Calculations on orthorhombic MgBeZnTe3 [Imm2] with DFT (r2SCAN) yield a highest zone-centre vibration of the computed cell of 448.6 cm⁻¹.